Simulation summary

rhombohedral LaAlO3 [R-3c], interstitial Au | HSE06 hybrid DFT (remark: the guest may have taken a host atom's site) | nearest-neighbor Au-Al distance (charge state -1): 2.32 angstrom